With MACE-MPA-0 (machine-learned potential), we obtain for Cu3ScY2O6 (space group C2/m, no. 12) a bulk modulus of 118 GPa. With MACE-MPA-0 (machine-learned potential), we obtain for SnAl2Ag3Sr6 (space group C2, no. 5) a bulk modulus of 24 GPa. Calculations on CoRh2Mo3 (space group P-6m2, no. 187) with MACE-MPA-0 (machine-learned potential) yield a bulk modulus of 259 GPa. With GGA-PBEsol, we obtain for CuIn4AlTe8 (space group P-42m) a bulk modulus of 29 GPa. Calculations on NbTi2Ge2Si4 (space group C222, no. 21) with MACE-MPA-0 (machine-learned potential) yield a bulk modulus of 174 GPa. With HSE, we obtain for NbBe2 (space group P6/mmm, no. 191) a bulk modulus of 170 GPa. With PET-MAD-S 1.6 (machine-learned potential), we obtain for InPd5 (space group P-6m2, no. 187) a bulk modulus of 143 GPa. Calculations on Au4LaCa (space group Imm2, no. 44) with PET-OMat-S (machine-learned potential) yield a bulk modulus of 67 GPa. With GGA-PBEsol, we obtain for PdZnP (space group F-43m, no. 216) a bulk modulus of 126 GPa. With PET-OMat-S (machine-learned potential), we obtain for Sr2Au2PAs (space group P-6m2) a bulk modulus of 59 GPa. Calculations on CrGaNbVO8 (space group Cm) with GGA-PBEsol yield a bulk modulus of 95 GPa. With GGA-PBEsol, we obtain for In3As2 (space group R-3m, no. 166) a bulk modulus of 58 GPa.